Calculated properties

Task: estimate the revTPSS result for AgCu5P (#123) (remark: doubtful: it includes the strain energy of another functional's geometry).
Answer: enthalpy of formation 0.06 eV per atom

Q: What does DFT (LDA) give for CdNaPS4 (#82) (remark: doubtful: it includes the strain energy of another functional's geometry)?
A: The enthalpy of formation is -0.62 eV per atom.

Task: estimate the RPA@r2SCAN result for PtMgLiSb (#216).
Answer: enthalpy of formation -0.65 eV per atom

Task: estimate the MACE-MPA-0 (machine-learned potential) result for Ni7Pd (#187).
Answer: enthalpy of formation 0.05 eV per atom